Computed values

EAM (force field) predicts that Cu5 Ni2 in R-3m, rhombohedral has a lowest q = 0 optical phonon frequency ν_opt (minus sign if imaginary) of 50.92 cm-1.